Calculated properties

## MoO3 [#63], -1% [010] uniaxial strain
r2SCAN+rVV10 results
longest center-to-vertex distance in the Mo coordination polyhedron: 1.669 Å
average lateral strain: 0.069 %